Calculated properties

We ran r2SCAN on RhCu (P4/nmm) and found that its shortest Cu–Cu distance is 2.49 angstrom and its NN Rh–Cu separation is 2.63 angstrom.